Calculated properties

| Compound | Symmetry | Method | Mean atomic volume [Å3/atom] |
|---|---|---|---|
| ordered HfGe0.5Si0.5O4 | Cmm2, No. 35 | MACE-MPA-0 (machine-learned potential) | 11 |
| Fe2PtMn9 | P4/mmm, No. 123 | SevenNet-0 (machine-learned potential) | 11 |